Simulation summary

When neutral interstitial argon in trigonal Cd3SSeTe in P3m1 (simulation box of 24 atoms) is calculated with HSE06, the theoretical widest band gap in the vicinity of the Fermi level is 0.843 eV and the theoretical energy of the lowest unoccupied state relative to the highest occupied state is 0.843 eV.
When rhombohedral FeGaCl6 in R3 is calculated with LDA (remark: doubtful: the run may have ended in a false, metastable or unconverged electronic or spin state), the net spin moment is 0.12 μB per atom.
We ran MACE-MPA-0 (machine-learned potential) on orthorhombic BeCdO2 in Pmn21 and found that its compression modulus is 134 GPa.
When the (10-11) surface of trigonal Te in P3221 (5.3 Å film) is calculated with revPBE (remark: doubtful: it includes the strain energy of another functional's geometry), the surface energy is 0.13 J m-2.
When hexagonal titanium mononitride in P-6m2 is calculated with MS2, the electronic density of states near the Fermi level (within about 0.4 eV) is 0.500 states/eV per atom, the spin polarization near the Fermi level is 27.94 % and the maximum local spin moment is 0.535 μ_B.
When the (110) surface of HfZrO4 in I41/a (3.6 Å film) is calculated with HSE06@PBE, the theoretical smallest valence-to-conduction band gap at the same k-point is 5.639 eV.
When cubic KPb2 in Fd-3m is calculated with PET-OMat-S (machine-learned potential), the VRH shear modulus G is 0.75 GPa, the VRH Young's modulus is 2.24 GPa, the elastic stiffness constant C11 is 23.46 GPa, the elastic stiffness constant C12 is 20.35 GPa, the elastic stiffness constant C44 is 0.44 GPa and the maximum phonon frequency at Γ (simulation cell) is 91.65 1/cm.
When a sheet of In2GaSe3 is calculated with PBEsol, the ΔE_mix vs. isostructural 2D GaSe and 2D InSe is 1.981 meV atom⁻¹.
When GeSn3Si2N8 in Pm is calculated with r2SCAN (remark: doubtful: it includes the strain energy of another functional's geometry), the ΔH_mix relative to GeSi5N8 (Pm) and GeSn5N8 (Pm) is 71.27 meV atom⁻¹.
When monoclinic Ag3In in C2/m is calculated with PBE, the heat of formation is -0.01 eV atom⁻¹.
We ran PW91 on Cs2LiGaCl6 in P4/mmm and found that its theoretical energy gap is 0.75 eV.
When rhombohedral zinc silicon nitride (11-20) in R-3m (thickness t = 5.6 Å) is calculated with PBEsol, the surface energy is 1.73 J m-2.
We ran PBEsol on a neutral carbon-site vacancy (next to 4 Mo and 2 W) in orthorhombic ordered W0.5Mo0.5C in Pmm2 (simulation box of 32 atoms) (remark: doubtful) and found that its electronic density of states near the Fermi level (within about 0.4 eV) is 0.263 states/eV per atom.
We ran PBE on neutral interstitial carbon in tetragonal TiAg in P4/nmm (simulation box of 32 atoms) and found that its electronic density of states near the Fermi level (within about 0.4 eV) is 0.574 states/eV per atom.
When an atomically thin sheet of orthorhombic ordered SnS0.5Se0.5 in Amm2 (1L) is calculated with LDA (remark: doubtful), the E_vac − E_VBM is 4.64 eV.
We ran vdW-DF on an atomically thin sheet of monoclinic MoSn2S6 in C2/m (layer count 2) (remark: doubtful: the cells may differ in a second way, such as a distortion that only some of them made, so their differences needn't come from the stated change) and found that its E_vac − EF is 5.91 eV.
We ran r2SCAN on monoclinic In2Ga2BAlAs6 in Cm and found that its harmonic mean of the directional hole effective masses is 0.122 m₀.
When monoclinic rhodium silicide (001) in P21/c (thickness t = 7.7 Å) is calculated with MS2, the theoretical energy gap is 0.00 eV.
We ran PBEsol on trigonal TiNb3Al2C2 in P3m1 and found that its cell parameter a is 3.067 angstrom and its c-axis length is 13.84 angstrom.
When a chlorine atom occupying a tellurium lattice site in zinc blende cadmium telluride (1 of 16 replaced) is calculated with PBE+rVV10L (remark: doubtful: it includes the strain energy of another functional's geometry), the substitution energy is 0.14 eV.
We ran PBE on a neutral W vacancy (next to 5 Mo and 3 W) in W3Mo5 in C2/m (32-atom cell, Mo-rich) (remark: doubtful: it includes the strain energy of another functional's geometry) and found that its energy of formation is 2.91 eV.
We ran HSE06@PBE on chalcopyrite MgSnAs2 (110) (thickness t = 4.3 Å) and found that its E_vac − E_VBM is 5.84 eV.
We ran PET-OMat-S (machine-learned potential) on Zr4Co4BiSb3 in P-43m and found that its compression modulus is 117 GPa.
We ran r2SCAN+rVV10 on orthorhombic NbPS (001) in Immm (thickness t = 6.0 Å) (remark: doubtful: it includes the strain energy of another functional's geometry) and found that its surface energy is 1.69 J m-2.
When a sheet of WMoTe4 in C2/m (1 layer) is calculated with PET-OMAD-S (machine-learned potential) (remark: doubtful: it includes the strain energy of another functional's geometry), the heat of formation is -0.12 eV atom⁻¹.
We ran revTPSS on GeSb2Se4 in R3m and found that its theoretical energy gap is 0.26 eV.
When tetragonal ordered Zn0.5Cd0.5Te in P-4m2 is calculated with bond-order (force field), the volume is 30.6 Å³ per atom.
When Tl4In3GaSe8 in P-42m is calculated with PET-OMAD-S (machine-learned potential), the heat of formation is -0.50 eV atom⁻¹.
When Mg2CdZnO4 in Amm2 is calculated with MACE-MPA-0 (machine-learned potential), the softest optical mode frequency at q = 0 (negative if unstable) is 51.07 1/cm.
We ran PBEsol on monoclinic ordered Ge0.5Si0.5O2 in P21 and found that its cell parameter a is 4.976 angstrom, its lattice parameter b is 5.011 angstrom, its c-axis length is 7.020 angstrom, its ρ_calc is 3.125 g/cm³, its average nearest-neighbor distance is 1.678 angstrom and its conventional-cell β is 90.22 degrees.
We ran PBEsol on trigonal Li5Al4 (10-10) in P-3m1 (thickness t = 15.4 Å) and found that its average nearest-neighbor distance is 2.697 angstrom, its film thickness (nucleus to nucleus) is 14.26 angstrom and its shortest nearest-neighbor distance is 2.634 angstrom.
We ran PBE on tetragonal Pb4SnSe5 (100) in I4/mmm (thickness t = 4.4 Å) and found that its surface energy is 0.17 J m-2.